PBEsol + Boltzmann transport gives B2 MgAg (Pm-3m) (remark: the same calculation in r2SCAN missed its lab check) a resistivity due to electron-phonon scattering at 295 K of 3.68 micro-ohm cm, a resistivity due to electron-phonon scattering at 373 K of 4.72 micro-ohm cm and a resistivity due to electron-phonon scattering at 673 K of 8.64 micro-ohm cm. r2SCAN + Boltzmann transport predicts that CaCu5-type YCu5 (P6/mmm) (remark: this method missed its lab check) has an a-axis phonon-limited resistivity at 295 K of 11.8 micro-ohm cm, a ρ_ph along the c axis at 295 K of 5.42 micro-ohm cm and a directionally averaged electron-phonon resistivity at 295 K of 8.49 micro-ohm cm. r2SCAN + Boltzmann transport with electron-phonon scattering gives L10 PtHg (remark: this method missed its lab check) an a-axis phonon-limited resistivity at 295 K of 6.14 micro-ohm cm, a ρ_ph along the c axis at 295 K of 2.95 micro-ohm cm, a resistivity due to phonon scattering at T = 295 K (1/σ_avg, with σ averaged over directions) of 4.51 micro-ohm cm and an electron mean free path at 295 K, ρλ/ρ_ph of 26.3 nm. r2SCAN + Boltzmann transport with electron-phonon scattering gives Ag3O (P-31m) (remark: this method missed its lab check; it has a gap, or nearly one, in some functional, so may be no metal) an a-axis phonon-limited resistivity at 295 K of 67.8 micro-ohm cm, a ρ_ph along the c axis at 295 K of 42.7 micro-ohm cm, a resistivity due to phonon scattering at T = 295 K (1/σ_avg, with σ averaged over directions) of 56.7 micro-ohm cm and an electron mean free path at 295 K, ρλ/ρ_ph of 11.0 nm.